## gallium(III) nitride, molybdenum at an interstitial site (Mo_i), charge +2, spin 1, about Cs symmetry, nucleus: Ga with 4 N at 1.83 to 2.06 Å and 1 Mo at 2.43 Å, 2.43 Å from the atom with the most spin, mean of 2 alike
hybrid DFT (HSE06) results
remark: the isotropic part lacks core polarization
principal ⁶⁹Ga hyperfine value (smallest in size): -21.8 MHz
principal ⁶⁹Ga hyperfine value (middle in size): -34.6 MHz
principal ⁶⁹Ga hyperfine value (largest in size): -35.2 MHz